Task: estimate the HSE result for cubic Hf1 W4 Zr1 in F-43m, No. 216.
Answer: bulk modulus 234 GPa

Q: What does DFT-LDA give for Sb on the S site (site 1 of 3) in hexagonal In1 La3 Ni1 S7 in P63, No. 173 (1 out of 14) (remark: not the ground state)?
A: The net spin moment of the cell is 2.998 μB and the largest spin moment on one atom is 1.094 μB.

Q: What does r2SCAN+rVV10+SOC give for Pb substituting for Ag in Ag2SiTe3 in Cm (1 in 12) (remark: doubtful: it includes the strain energy of another functional's geometry)?
A: The substitution energy is 0.6 eV.

Q: What does mTASK give for Cs4N6BrCl in Cmmm (remark: doubtful)?
A: The hole mass (harmonic mean over directions) is 3.985 m_e.